Simulation summary

- 3R-MoSe2, ε_biax = +2% in the (0001) plane: GFN1-xTB (tight binding) volume 20.9 Å3/atom
- MoTiC in P3m1, uniaxial strain ∥ [0001]: -0.5%: PBEsol volume 12.3 Å3/atom